Simulation summary

HSE06 gives the In_Al defect in ordered Ga₀.₇₅Al₀.₂₅P₀.₅As₀.₅ (space group Amm2) (1 in 4) a computed max. energy gap near E_F of 1.888 eV and a computed E_LUMO − E_HOMO of 1.888 eV.
r²SCAN+rVV10 gives the In_Pt defect in Ba₄PtO₆ (space group R3̄c) (1 in 4) a maximum site-projected spin moment of 0.122 Bohr magnetons.